At the r2SCAN meta-GGA level, interstitial Li in Ca3MoO6 [R-3] shows a binding energy of a single interstitial Li atom of 0.90 eV, a voltage for inserting one lithium atom of 0.90 V, a relaxation volume Ω_rel of an interstitial lithium atom of 1.8 Å³ and a net cell magnetic moment change ΔM for one added Li atom of 1 μ_B.